First-principles data

Rh(CH2CHCH2) on Rh(211) was studied in rev-vdW-DF2, where its nearest-neighbor distance from adsorbate Rh to surface Rh equals 2.53 Å, its d_min(C–Rh), adsorbate C to surface Rh equals 2.10 Å, its length of the longest C-H bond within the adsorbed species equals 1.13 Å, its longest C-C bond length in the adsorbate equals 1.45 Å and its length of the Rh–C bond in the adsorbed state equals 2.35 Å.